Calculated properties

Substitutional Ag (AgSi) in Si (charge 0, spin 1/2, about Cs symmetry, nucleus: Si with 4 Si at 2.35 to 2.37 Å, 2.35 Å from the atom with the most spin, mean of 2 alike) was studied in HSE (remark: not the lowest state that a search found; not HSE06's ground state; may be spin-contaminated; sensitive to the k-mesh), where its local spin population from Voronoi analysis equals -0.015 electrons, its s contribution to the site's PAW-sphere spin magnetisation equals -0.002 electrons, its local p-channel spin population (PAW-sphere projection) equals -0.009 electrons and its Nd↑ − Nd↓ in the atom's PAW sphere equals 0.001 electrons. Interstitial H (H(i)) in β-Si3N4 (net spin 1 μB at charge 0 and 0 μB at charge -1, in a metastable form at charge 0) was studied in r²SCAN (remark: one charge is never the lowest (negative U); from an extrapolated curve; such values missed their lab check), where its reorganisation energy λ for q = 0, starting at the q = -1 equilibrium geometry equals 1.27 eV and its mean number of phonons emitted (Huang–Rhys factor) on relaxing in charge state 0 from the charge -1 geometry equals 19. gaseous PI was studied in PBE0-D3(BJ), where its electric dipole moment equals 0.07 D, its orbital energy of the HOMO equals -6.71 eV, its computed HOMO-LUMO energy gap equals 3.69 eV, its ZPE correction to the electronic energy equals 2.3 kJ/mol, its standard entropy S° at 298 K equals 256 J/(mol K) and its harmonic frequency of the strongest IR band equals 382 cm^-1. Within rev-vdW-DF2, the band of the symmetric Si-O stretch of OH bonded to Si (mixed with the bend of OH bonded to Si; motion of the slab's own bonds; one mode per cell) on amorphous SiO2 surface carrying 2.1 × 10¹⁴ OSi(CH3)3/cm² and 2.1 × 10¹⁴ OH/cm² (1.5 nm² cell) (remark: one small patch, and a learned potential made the glass) is found to have an average length of the stretching bonds of 1.630 Å. Within G0W0 from r²SCAN + r²SCAN relaxation energies, a substitutional Zn impurity at the Be site (ZnBe) in alpha-BeO (remark: the host's gap may be too narrow; not converged with the cell's size; not checked against measurements) is found to have a trap level Et − Ev (0/2-) of 9.65 eV. Within ωB97M-V//ωB97X-D3(BJ), the dissociation of gaseous ZrCl(OH) into ZrCl and OH (remark: not checked against measurements; a ground state's spin is unsure) is found to have a 0 K bond dissociation energy of 5.67 eV. Within r²SCAN, interstitial F (F(i)) in cubic Mo3Si (space group Pm-3n) (most stable site, F next to 1 Si and 3 Mo) is found to have a Bader charge on F of -0.95 e and a V_Bader(F) of 7.7 Å3. Within transition-state theory on ωB97M-V//r²SCAN+rVV10, the reaction O-H* + APTES → O-Si(OEt)2(C3H8N)* + EtOH (APTES = (3-aminopropyl)triethoxysilane) on amorphous Al2O3 with 7.2 OH per nm² (1.11 nm² cell, gas at 10 Pa) (remark: not checked against measurements; one patch of a glass that a learned potential made; the slab has a lower form) is found to have a −kB d ln k_des/d(1/T) of the gaseous product at 250 °C of 0.90 eV and a log10(k_des/s⁻¹) of the gaseous product at 250 °C of 8.5. the silver–tin neutral-atom pair in isolation (lowest electronic state found) was studied in scalar-relativistic r²SCAN, where its E(HOMO) at a distance of 0.35 Å equals -4.60 eV, its E(HOMO) at a distance of 0.4 Å equals -3.89 eV, its E(HOMO) at a distance of 0.45 Å equals -4.30 eV, its E(HOMO) at a distance of 0.5 Å equals -5.47 eV, its E(HOMO) at a distance of 0.6 Å equals -4.33 eV and its E(HOMO) at a distance of 0.7 Å equals -3.20 eV. SnHI2⁺ formation from gas-phase SnH2I2 (e⁻ + SnH2I2 → SnHI2⁺ + H + 2e⁻) was studied in ωB97M-V//ωB97X-D3(BJ) (remark: not checked against measurements), where its thermodynamic threshold energy at 0 K equals 10.53 eV. gaseous Si(allyl)F3⁻ (doublet, anion of: (allyl)trifluorosilane) was studied in ωB97X-D3(BJ) (remark: the ion is at best metastable), where its zero point energy (ZPE) equals 2.060 eV. Within r²SCAN+rVV10//rev-vdW-DF2, the NH2* + O* → NH* + OH* step on the (211) surface of Rh (remark: the same calculation in rev-vdW-DF2 missed its lab check; the slab's lower magnetic state isn't used) is found to have an activation barrier with respect to the separately adsorbed reactants of 1.07 eV. the gas-phase reaction e + InH2F → InH2 + F⁺ + 2e was studied in r²SCAN-D4//ωB97X-D3(BJ) (remark: not checked against measurements), where its thermodynamic threshold energy at 0 K equals 22.57 eV. Within r²SCAN, a Ga atom (neighbours O at 1.84, 1.85 and 1.89 Å; nearest metal Zn at 2.93 Å; 1.84 Å from the defect) with the most spin in its sphere at an O vacancy (charge +1; the missing O was bonded to 1 Ga and 2 Zn; nearest metals Ga at 1.8 Å, Zn at 2.0 Å, Zn at 2.7 Å, Zn at 2.8 Å and Zn at 2.8 Å) in amorphous Ga-Zn oxide (Ga:Zn = 1:5) (remark: not checked against measurements; a learned potential made the glass; this method's Ga and In couplings were 30 to 70% too small in two measured radicals; the isotropic part lacks core polarization; this form is never the stable one in HSE06) is found to have a ⁶⁹Ga isotropic hyperfine coupling constant of 1835 MHz, a principal ⁶⁹Ga hyperfine coupling constant of smallest magnitude of 1769 MHz, a principal value of A(⁶⁹Ga) with the second-largest magnitude of 1771 MHz and a largest-magnitude ⁶⁹Ga A-tensor principal component of 1965 MHz. Ge-Ge scission by H2O(l) (Ge model cluster: Ge(GeH3)F2-GeH3) (3 further explicit waters, in pure water, direct path with no adduct) was studied in r²SCAN-D4/SMD//B3LYP-D4 (remark: this method missed its lab check; ωB97M-V's barriers for Ge and SiGe are far above those from measured etch rates), where its Δ‡G at 25 °C (greatest increase from the reactants or any preceding local minimum) equals 133.4 kJ/mol and its log10 of the per-bond transition state theory rate in s⁻¹ at 25 °C in pure H2O equals -10.6. Within r²SCAN-D4//PBE0-D3(BJ), the gas-phase reaction SiF(CH3)3 → Si(CH2)(CH3)2 + HF (remark: not checked against measurements) is found to have a reaction enthalpy ΔrH at T = 298 K of 368.6 kJ/mol.